## vacant S site near the amorphous HfO2/monolayer MoS2 interface, 1.5 Å into the monolayer MoS2 from interface 2, at a site bonded to 3 Mo
HSE06+D3(BJ) results
remark: one site in one model; this method missed its lab check
Fermi level at the +1/0 charge-state crossover, relative to the monolayer MoS2 VBM: 0.18 eV
transition level below conduction band of monolayer MoS2 (+1/0): 1.94 eV
(+1/0) charge transition level above the VBM of amorphous HfO2: 1.10 eV
E_CBM(a-HfO2) − ε(+1/0): 4.46 eV

## vacant S site near the amorphous Al2O3/monolayer MoS2 interface, 1.5 Å into the monolayer MoS2 from interface 2, at a site bonded to 3 Mo
HISS results
remark: one site in one model; a nearby site is lower; a lower state of another sort isn't counted; a broken-symmetry spin state; the same calculation in HSE06 missed its lab check
Fermi level at the 0/-1 charge-state crossover, relative to the monolayer MoS2 VBM: 1.19 eV
Fermi level at the -1/-2 charge-state crossover, relative to the monolayer MoS2 VBM: 2.02 eV

## Mo vacancy near the interface of h-BN on monolayer MoS2, 3.1 Å into the monolayer MoS2 from interface 2, at a site bonded to 6 S
HISS results
remark: one site in one model; the carrier is trapped on other atoms nearby; not converged with the cell's size; a broken-symmetry spin state; the same calculation in HSE06 missed its lab check
Fermi level at the +1/0 charge-state crossover, relative to the monolayer MoS2 VBM: 0.03 eV
Fermi level at the 0/-1 charge-state crossover, relative to the monolayer MoS2 VBM: 0.97 eV
Fermi level at the -1/-2 charge-state crossover, relative to the monolayer MoS2 VBM: 1.75 eV

## vacant O site near the amorphous SiO2/monolayer MoS2 interface, 1.8 Å into the amorphous SiO2 from interface 1, at a site bonded to 2 Si
TASK results
remark: one site in one model; one charge is only metastable; not converged with the cell's size; the same calculation in HSE06 missed its lab check
Fermi level at the +1/0 charge-state crossover, relative to the monolayer MoS2 VBM: -1.06 eV